First-principles data

With rev-vdW-DF2 on r2SCAN+rVV10 geometries, we obtain for the reaction Si-OH + HBr → Si-Br + H2O of one molecule with one Si-OH bond in non-crystalline SiO2 with 1 mol of OH per 6 mol of Si (simulation cell Si36O75H6) (minimum over the sampled bonds of this type) (remark: the same calculation in r2SCAN+rVV10 missed its lab check on reaction energies; the glass is a bond-switching model) an energy of reaction (referenced to the free gas and pristine glass, with the byproduct desorbed to the gas phase, negative when favorable) of 0.12 eV.

Calculations on the reaction In-O + H2S → In-SH + H-O of one molecule with one In-O bond in amorphous In2O3 (at one 2.36 Å bond picked for a low transition state, with the attacked In bonded to 6 O, and the leaving O to 4 In at angles of 93°, 93° and 134° to the bond) with rev-vdW-DF2 on r2SCAN+rVV10 geometries (remark: the same calculation in r2SCAN+rVV10 missed its lab check on reaction energies; a learned potential made the glass; other bonds change too; the search is unsure in glasses with a metal; the molecule falls apart with no barrier) yield a reaction energy relative to the gas-phase molecule and the pristine glass (negative = exothermic) of 1.61 eV.

With optB88-vdW//rev-vdW-DF2, we obtain for the Langmuir–Hinshelwood step CH3CH2OH* + O* → CH3CH2O* + OH* on the (110) surface of Mo precovered with 10.7 O per nm² (A = 1.12 nm²) (remark: not checked against measurements; the layer has a lower arrangement that the search missed) a ΔE_rxn (species adsorbed separately) of -0.69 eV.

With ωB97M-V//r2SCAN+rVV10, we obtain for the etch step *PH2 + *PH → *P + PH3(g) (PH3 forming from PH2 and a neighbouring PH; once the site has reacted with 3 HBr) on pristine InP(110) surface (cell area 1.47 nm²) (remark: not checked against measurements; the initial surface may have a lower form; the reference surface relaxed to a lower form) a ΔE_rxn (to adsorbed products) of 0.74 eV.

With HSE06-D3(BJ)//r2SCAN+rVV10, we obtain for the etch step (*O)SiCl3 + HCl(g) + H2O(g) → *OH + H2O(g) + SiCl4(g) (HCl breaking the last Si-O back bond, with H2O as the proton's relay; once the site has reacted with 2 HCl) on α-cristobalite SiO2(101) surface with 4.9 single silanols/nm² (in-plane cell area of 1.63 nm²) (remark: not checked against measurements) a ΣE(isolated products) − ΣE(isolated reactants) of 0.61 eV, a net energy change from separated reactants to separated products at the best site located of 0.52 eV, a reaction energy from separated reactants to adsorbed products of -0.53 eV and an energy cost of releasing both volatile products from the surface into the gas phase of 1.14 eV.

With rev-vdW-DF2, we obtain for the elementary step CCCH2O* + O* → CCCHO* + OH* on Ir(100) (remark: not checked against measurements) a ΔE_rxn (species adsorbed separately) of -0.38 eV.

Calculations on the reaction SiH3Br* → SiH2Br* + H* on Mo/Si-terminated tetragonal MoSi2(110) with optB88-vdW//rev-vdW-DF2 (remark: not checked against measurements) yield a ΔE_rxn (species adsorbed separately) of 0.07 eV.

With r2SCAN+rVV10//rev-vdW-DF2, we obtain for NH2 dissociation to NH + H on Ru(10-15) with 8.9 preadsorbed NH per nm² (A = 1.35 nm²) (remark: not checked against measurements; the layer rearranges into a higher form than its reference, and a lower one may exist) a ΔE_rxn (species adsorbed separately) of 0.42 eV.

With rev-vdW-DF2, we obtain for the reaction SiFN(CH3)2* → SiN(CH3)2* + F* on Si-terminated ZrSi2(021) (axes c < a < b) (remark: not checked against measurements) a ΔE_rxn (species adsorbed separately) of -0.33 eV.

Calculations on the etch step (*Br)(*OH)GaBr2 → the surface without it + GaBr3(g) (GaBr3 leaving; once the site has reacted with 3 HBr) on amorphous-phase InGaZnO4 with a clean, unfunctionalized surface (1.16 nm² slab cell, reaction at the Ga with starting bonds of 1.93 Å to O and 2.28, 2.28 and 2.39 Å to Br, of which the 1.93 Å one is cleaved) with r2SCAN+rVV10 (remark: not checked against measurements; it's only for a move to another site; one patch of a glass that a learned potential made) yield a ΔE_rxn to the adsorbed (pre-desorption) products of 0.06 eV.

With r2SCAN+rVV10, we obtain for the reaction Si-O + H2S → Si-SH + H-O of one molecule with one Si-O bond in carbon-bridged OSG (SiCOH) with bridging CH2:O = 1:3 (model Si32C16O48H32) (attack on Si bonded to 3 O and 1 C, cleaving one 1.64 Å bond to O that bridges 2 Si at 135°, site chosen for low TS energy) (remark: this method missed its lab check on reaction energies; the glass is a bond-switching model) a reaction energy relative to the gas-phase molecule and the pristine glass (negative = exothermic) of 0.68 eV.

With rev-vdW-DF2, we obtain for the reaction Co(EtCp)2* → Co(EtCp)* + (EtCp)* on Co(0001) (remark: this method puts whole depositions too far uphill) a ΔE_rxn (species adsorbed separately) of -1.31 eV.